Computed values

Al1 B2 Mn5 Zr2 [P4/mbm] was studied in r2SCAN, where its Mn–B nearest-neighbor distance equals 2.19 Å, its Mn–Al nearest-neighbor distance equals 2.63 Å and its Zr–B nearest-neighbor distance equals 2.63 Å.

B2 Ir1 Rh1 Y1 [I-4m2] was studied in r2SCAN, where its Ir–B nearest-neighbor distance equals 2.15 Å, its Rh–B nearest-neighbor distance equals 2.15 Å and its Y–B nearest-neighbor distance equals 3.04 Å.

Within r2SCAN, NiPdCuSn [I-4m2] is found to have a Ni–Cu nearest-neighbor distance of 2.69 Å, a Ni–Sn nearest-neighbor distance of 2.69 Å and a Pd–Cu nearest-neighbor distance of 2.69 Å.

Zr3Cu4Zn4 [C2/m] was studied in r2SCAN, where its first-neighbor distance r(Cu–Cu) equals 2.40 Å, its Cu–Zn nearest-neighbor distance equals 2.43 Å, its Zr–Cu nearest-neighbor distance equals 2.73 Å and its Zr–Zn nearest-neighbor distance equals 2.86 Å.

Within r2SCAN, In4 Ir1 Pt1 Y2 [Amm2] is found to have an Ir–In nearest-neighbor distance of 2.74 Å, a Pt–In nearest-neighbor distance of 2.76 Å, an Y–Pt nearest-neighbor distance of 2.99 Å and an Y–Ir nearest-neighbor distance of 3.00 Å.

Ni1 Rh1 Si2 [P4mm] was studied in r2SCAN, where its Ni–Si nearest-neighbor distance equals 2.30 Å and its Rh–Si nearest-neighbor distance equals 2.43 Å.

Cl5 Li1 Pu1 Tl1 [C2/c] was studied in r²SCAN+U, where its Li–Cl nearest-neighbor distance equals 2.37 Å, its Pu–Cl nearest-neighbor distance equals 2.72 Å and its Tl–Cl nearest-neighbor distance equals 3.19 Å.

Within r2SCAN, Ag5 F5 S1 [C2/m] is found to have an Ag–F nearest-neighbor distance of 2.22 Å and an Ag–S nearest-neighbor distance of 2.41 Å.